DFT results

detailed balance with unit sticking on optB88-vdW//rev-vdW-DF2 run on CH3NC(CH3)NCH2 adsorbed on Al-terminated θ-CuAl2(001) (remark: the same calculation in rev-vdW-DF2 missed its lab check on binding energies) finished: log10 of the desorption rate constant in s⁻¹ (200 °C) = -17.9, log10 of the desorption rate constant in s⁻¹ (300 °C) = -11.5, log10 of the desorption rate constant in s⁻¹ (400 °C) = -7.0
r2SCAN run on oxygen as an interstitial impurity at the asymmetric 35.4° Σ27 boundary (1 -4 1)∥(-11 -4 5) of bcc tungsten, MLIP stability rank 3/88 (rank 1 most stable), solute coverage 0.78 atoms/nm² finished: shortest O-W distance = 2.08 Å, Bader charge of the O solute = -1.29 e, Voronoi volume of the O solute = 11.6 Å³
r2SCAN with semicore states run on amorphous InGaZnO4, In atom (bonded to 5 O at 2.03 to 2.31 Å), defect-free, quenched sample 2 (remark: such values missed their lab check, which had only other elements; a learned potential made the glass) finished: quadrupole coupling C_Q of ¹¹⁵In = -341 MHz
r2SCAN + SOC + a Boltzmann size-effect model run on LuNi4B in P6/mmm, no. 191, monocrystalline, zero surface specularity, mean over crystallographic orientations (remark: not checked against measurements; its bulk resistivity comes from a calculation that missed its lab check) finished: thin-film resistivity at 295 K (5 nm thick) = 41.2 μΩ cm, thin-film resistivity at 295 K (10 nm thick) = 31.6 μΩ cm, thin-film resistivity at 295 K (20 nm thick) = 26.4 μΩ cm, thin-film resistivity at 295 K (50 nm thick) = 23.4 μΩ cm
HSE06 on r2SCAN geometries run on In-Ga-Zn oxide (amorphous, 5:1:3 metal atomic ratio), O atom (bonded to 2 In and 2 Zn; 3.42 Å from the defect) at an O vacancy (charge 0; the missing O was bonded to 2 In, 1 Ga and 1 Zn; nearest metals In at 1.6 Å, In at 2.0 Å, Zn at 2.5 Å, Ga at 2.8 Å and Zn at 3.6 Å) (remark: such values missed their lab check; a learned potential made the glass) finished: quadrupole coupling C_Q of ¹⁷O = -2.05 MHz
PBEsol on r2SCAN+rVV10 geometries run on a free film of brookite (Pbca) TiO2, bare, from bulk and surface energies alone (remark: the same calculation in r2SCAN+rVV10 missed its lab check; probably wrong, as the bulk phases come out in the wrong order) finished: thickness above which it is more stable than the rutile (P42/mnm) phase (at that phase's density) = 2.3 nm
r2SCAN run on monoclinic HfO2, N_{i}–Si_{Hf} complex, charge +3, C1 symmetry, local vibrational mode: the 4th highest of 4 (remark: its lab check passed, but had no case like this; may lie within the host's longitudinal optical band) finished: harmonic wavenumber = 831 cm-1, harmonic wavenumber (¹⁵N in place of ¹⁴N at the defect's N) = 829 cm-1
rev-vdW-DF2 run on C2H4 adsorbed on the Mo/N-terminated (001) surface of β-Mo2N finished: shortest bond from adsorbate C to surface Mo = 2.27 Å, shortest bond from adsorbate H to surface Mo = 2.14 Å, longest C-H bond length within the adsorbate = 1.14 Å, C-C bond length within the adsorbate = 1.48 Å
PBEsol on r2SCAN+rVV10 geometries run on perovskite (BaTiO3)_8 containing 1 Ti-site Al and 1 O-site F, lowest-energy config. found, stress = 0, SG Cm, pseudocubic a ≤ b ≤ c (remark: this method missed its lab check) finished: optical permittivity along a = 5.89, optical permittivity along b = 5.89, optical permittivity along c = 5.38
ωB97X-D3(BJ) run on gaseous RuH2Cl⁺, quintet, rearranged, cation of: chlorodihydridoruthenium (remark: a ground state's spin is unsure) finished: zero-point energy = 0.389 eV
LAK on r2SCAN geometries run on In-Ga-Zn oxide (amorphous, 3:1:1 metal atomic ratio), In atom (neighbours O at 2.11, 2.12, 2.17, 2.18 and 2.22 Å; nearest metal Ga at 3.00 Å; 2.24 Å from the defect) at an O vacancy (charge +1; the missing O was bonded to 4 In; nearest metals In at 2.1 Å, In at 2.2 Å, In at 2.6 Å, In at 2.6 Å and In at 3.7 Å) (remark: not checked against measurements; a learned potential made the glass; the structure isn't a minimum in HSE06; it may ionize in a larger cell; the isotropic part lacks core polarization; this form is never the stable one in HSE06) finished: isotropic ¹¹⁵In hyperfine coupling = 748 MHz, principal ¹¹⁵In hyperfine value (smallest in size) = 721 MHz, principal ¹¹⁵In hyperfine value (middle in size) = 722 MHz, principal ¹¹⁵In hyperfine value (largest in size) = 801 MHz
RPBE ΔSCF on r2SCAN+rVV10 geometries run on Ru(0001) slab with an ordered (2×2) overlayer of O adatoms in threefold hcp positions (¼ monolayer), O atom (in CO; bonded to C) of the adsorbed product of the step Ru(dmbd)(CO)3 → Ru(dmbd)(CO)2* + CO* (dmbd = 2,3-dimethylbutadiene), areal coverage of 0.99 per square nanometer (remark: its lab check passed, but had no case like this; the product may have lower forms) finished: core-level O 1s binding energy (from the Fermi level, calibrated to one measured line) = 531.89 eV
ωB97M-V/SMD//B3LYP-D4 run on aqueous cleavage of the Si-N bond of Si(OH)3-NH2 (a cluster model of silicon nitride) by NH2OH (by its O), associative pathway, 3 additional explicit waters, etchant concentration 1 mol/L (remark: this method missed its lab check) finished: electronic energy of the reactant complex relative to the separated reactants = -44.1 kJ/mol, electronic energy of the first transition state relative to the separated reactants (Si-O forms) = -28.6 kJ/mol, electronic energy of the first intermediate relative to the separated reactants (adduct) = -46.5 kJ/mol, electronic energy of the second transition state relative to the separated reactants (H transfer) = -40.0 kJ/mol, electronic energy of the second intermediate relative to the separated reactants (adduct) = -74.2 kJ/mol, electronic energy of the third transition state relative to the separated reactants (Si-N breaks) = -47.6 kJ/mol
PBEsol ΔSCF on r2SCAN geometries run on wurtzite ZnO, Li_{i}–N_{O} complex, charge 0, atom: Zn with 3 O at 1.94 to 2.04 Å, 1 N at 1.96 Å and 1 Li at 2.40 Å, 2.0 Å from the defect (remark: such values missed their lab check, which had only other elements) finished: core-level Zn 2p binding-energy shift (relative to the perfect crystal) = -0.18 eV
CCSD(T)//ωB97X-D3(BJ) run on gas-phase dissociative electron attachment e⁻ + Se(OH)(OiPr) → Se(OH)⁻ + OiPr (remark: not checked against measurements) finished: thermochemical threshold energy at 0 K = 0.83 eV
PBEsol on HSE06 geometries run on monoclinic ZrO2, C_{O} defect, charge +2, spin 1, on the O site with 3 Zr at a mean 2.09 Å, about C1 symmetry, nucleus: Zr with 6 O at 2.03 to 2.19 Å and 1 C at 2.40 Å, 2.4 Å from the atom with the most spin (remark: this charge is never the stable one; the ground state is unsure) finished: quadrupole coupling eQVzz/h of ⁹¹Zr = 36.7 MHz, net spin on the atom (in its Voronoi cell) = 0.092 electrons